Computed values

monoclinic Hf1 S6 Sn2 (C2/m), using the HfSn2Se6 cell parameters by r2SCAN+D3(BJ) => calculated minimum direct band gap 1.123 eV